Computed values

1. bare W(110) vs. amorphous Si3N4, NH2 and NH densities 4.3 and 4.3 nm⁻², initial uptake of HfCl4 after the inhibitor 2,2,6,6-tetramethyl-3,5-heptanedione (enol) (100 Pa; a layer with a one-molecule gap in each cell wherever it stays), precursor at 10 Pa: transition-state theory on optB88-vdW//r2SCAN+rVV10 (no better than guessing on published processes) (remark: r2SCAN+rVV10 missed its lab check on sticking probabilities; first steps on ideal surfaces, not a film's selectivity; one patch of a glass that a learned potential made; the slab has a lower form; this approach missed its lab check on selectivity; uptake on Si3N4 may be too high; uptake on W(110) may be too high) log10 of the uptake selectivity for W(110) over Si3N4 (ratio of rates) at 150 °C 0.0, log10 of the uptake selectivity for W(110) over Si3N4 (ratio of rates) at 250 °C 0.0, log10 of the uptake selectivity for W(110) over Si3N4 (ratio of rates) at 350 °C 0.0